First-principles data

Ca9Te2Se (C2/m) by DFT-PBEsol => V/N 37.0 Å³/atom
RhZrAs (F-43m) by PBEsol+DMFT => max. long-lived d moment (PM state) 0.013 μB, largest instantaneous d-shell magnetic moment 1.192 μB
CsHTe3 (P21) by DFT-PBEsol => hole effective mass (harmonic mean over directions) 1.012 m₀, G_H 3.33 GPa, polycrystalline Young's modulus (Hill) 8.68 GPa, VRH Poisson's ratio 0.302, longitudinal sound velocity v_l (polycrystalline) 1.593 km s⁻¹
Mn3Mg3Se4Te2 (P3m1) by hybrid DFT (HSE06) (remark: not the ground state; doubtful: it includes the strain energy of another functional's geometry) => heat of formation -1.09 eV per atom
ZnTiZr (I4mm) by hybrid DFT (HSE06) => heat of formation -0.15 eV per atom
AlAsSiSe (P3m1), +1% uniaxial strain along [11-20] by PET-MAD-S 1.6+D3(BJ) (machine-learned potential) (remark: without LO-TO splitting) => top zone-centre optical mode 491 cm-1
CuY3Mg3Si2 (P-62m) by DFT (r2SCAN) => cell parameter a 7.190 Å, c 4.266 Å, density 3.994 g/cm^3, nearest-neighbor distance averaged over all atoms 2.837 Å
CaSbO2Cl (P21/m) by r2SCAN+D3(BJ) => heat of formation -2.33 eV per atom
Hf3B4 (Immm) by DFT-PBEsol => electronic DOS in a window of about ±0.2 eV centered on the Fermi energy 0.388 states/eV per atom
AlCoRuMn (F-43m) by DFT-PBEsol => lowest Γ-point phonon frequency excluding acoustic modes (imaginary reported as negative) 208.7 cm-1
AuBa2As (R-3m), at the lattice parameters of Ba2AuP by DD-RSH-CAM => calculated E_g 0.99 eV
InSc2YN4 (Pmmm) by mBJ => calculated E_g 1.50 eV
Lu4P3Sb (Cmmm) by DFT-PBEsol => density 8.705 g/cm^3, nearest-neighbor distance averaged over all atoms 2.747 Å, cell parameter a 7.935 Å, cell length b 11.18 Å, c 3.932 Å, average nearest-neighbor distance at the 6-coordinate Lu site 2.795 Å
AuGdF6 (R-3) by DFT-PBEsol (remark: doubtful) => magnetization M 0.62 μ_B/atom
Co2HfGe2 (I4/mmm) by PET-OMat-S (machine-learned potential) => bulk modulus 165 GPa
PbTlTeI (R3m) by PET-OMAD-S (machine-learned potential) => single-crystal elastic constant C44 15.39 GPa, VRH Poisson's ratio 0.337, longitudinal sound velocity v_l (polycrystalline) 2.321 km s⁻¹, transverse wave speed c_T in a polycrystalline solid 1.152 km s⁻¹, θ_D^el 115.5 K
alpha-gallium(III) oxide (R-3c), (10-10) biaxial strain, ε = +1% by HSEsol => calculated E_g 4.30 eV [experimental value: unstrained Ga2O3 (α, corundum, R-3c): band gap = 5.1 eV]
CuWTi2 (P4/mmm) by AM05 => electronic DOS in a window of about ±0.2 eV centered on the Fermi energy 0.989 states/eV per atom, mean Fermi velocity ⟨v_F⟩ 3.306 10⁵ m/s
Mo4Re2TaTi (R-3m) by PET-MAD-S 1.6 (machine-learned potential) => G_H 88.11 GPa, polycrystalline Young's modulus (Hill) 229.9 GPa, single-crystal elastic constant C11 311.9 GPa, single-crystal elastic constant C12 136.4 GPa, single-crystal elastic constant C13 141.4 GPa, single-crystal elastic constant C33 306.4 GPa
Hf3La (P-6m2) by hybrid DFT (HSE06) => electronic DOS in a window of about ±0.2 eV centered on the Fermi energy 0.804 states/eV per atom, mean Fermi velocity ⟨v_F⟩ 3.276 10⁵ m/s
1T-vanadium diselenide by DFT (LDA) => magnetization M 0.06 μ_B/atom
ThCs2BrCl4I (I4mm) by DFT-PBEsol => heat of formation -2.07 eV per atom
Ru6ZrSi4 (P-6m2) by DFT-PBEsol => V/N 14.0 Å³/atom
RbKAu2SeS (Amm2), +0.5% biaxial strain in the (001) plane by TPSSh => calculated min. direct gap 2.907 eV
GaAl2Pd3O6 (C2/m) by hybrid DFT (HSE06) => electronic DOS in a window of about ±0.4 eV centered on the Fermi energy 0.077 states/eV per atom, PdGaO2–PdAlO2 mixing energy (R-3m endmembers as reference) 4.489 meV/atom
chalcopyrite zinc germanium phosphide (I-42d) by HSEsol+SOC => calculated min. direct gap 1.909 eV [experimental value: smallest direct gap = 2.39 eV (300 K, reflectance spectra)]
Au8SeF6 (R-3) by mTASK => calculated E_g 0.00 eV
CoTaGe (P6_3mc) by DFT-PBEsol (remark: doubtful) => orientationally averaged unscreened plasma frequency 1.539 eV, ħω_p,c 1.125 eV
Sr2H2BrI (P4mm) by DFT-PBEsol (remark: doubtful) => average electron effective mass 0.46 m₀
AgPt5P (P4/mmm) by OFR2 => heat of formation -0.19 eV per atom
Al3InN3As (R3m), (0001) biaxial strain, ε = +1.5% by DFT-PBEsol => lowest Γ-point phonon frequency excluding acoustic modes (imaginary reported as negative) 72.01 cm-1
body-centered cubic tantalum, under uniaxial strain of +2% in the [001] direction by EAM (force field) => energy relative to the unstrained structure 3.466 meV/atom, uniaxial tensile stress (negative in compression) 3.204 GPa